Computed values

Formula, Space group, Method, Energy offset between the first and second valence bands [eV]
C10H10Na2O8S2, P21/c, r²SCAN+rVV10, 0.00
LaAg5Te4, Immm, r²SCAN+rVV10, 0.13
C18H16N2O2S2, P-1, r²SCAN+rVV10, 0.06
NaIn2PaSe4, P2/m, r²SCAN+rVV10, 0.90
ErBi2O4Br, P4/mmm, r2SCAN, 0.72
C32H16I2N8Sn, P-1, r²SCAN+rVV10, 0.38
barium tin oxide, Pnma, r2SCAN, 0.00
Cs2RbYF6, P-1, r2SCAN, 0.00
Ag2RhF5, Cmcm, r2SCAN, 0.00
Li6Ti2O7, P-1, r2SCAN, 0.01
CsNa2Sn2Cl7, Imm2, r²SCAN+rVV10, 0.43
C15H11Cl2NO4, P-1, r²SCAN+rVV10, 0.15
InAl2N3, Cmc21, r2SCAN, 0.00
K6SrCl8, Fm-3m, r²SCAN+rVV10, 0.00
scandium oxysulfide, P63/mmc, r2SCAN, 0.00
scandium iodate, R-3, r²SCAN+rVV10, 0.00
ordered Ba0.6Sr0.4Cl2, R-3m, r²SCAN+rVV10, 0.09
zinc metaborate, C2/c, r2SCAN, 0.00
ZnGe2F6, C2/c, r2SCAN, 0.00
Al2GeS4, C2/m, r2SCAN, 1.63
C4H4CdN6S4, C2/c, r²SCAN+rVV10, 0.02
Li14P2O3N6, P-3, r2SCAN, 0.00
LiAgZrF6, P-31c, r2SCAN, 0.00
Ag2TiTe3, C2/m, r²SCAN+rVV10, 0.36
RbKCdH4, Cmcm, r2SCAN, 0.58
Rb3Dy2HoO6, C2/m, r2SCAN, 0.00
C13H7ClF3NO2S, P-1, r²SCAN+rVV10, 0.14
Ba4Ti11O26, P1, r2SCAN, 0.04
BaMgNiH4, P213, r2SCAN, 0.00
LaAcO2Te, I4mm, r2SCAN, 0.00
CsPbSeF, R-3m, r²SCAN+rVV10, 0.01
InAlW2O8, P-3m1, r²SCAN+U, 0.99